DFT results

## InPN2 (space group P3m1, no. 156)
PBE+D3(BJ) results
average DOS within approximately ±0.2 eV of the Fermi level: 0.215 states/eV per atom
average Fermi velocity: 4.841 10⁵ m/s

## InGa(110) slab (space group Pm-3m, no. 221), 12.5 Å thick
r2SCAN results
WF: 4.0 eV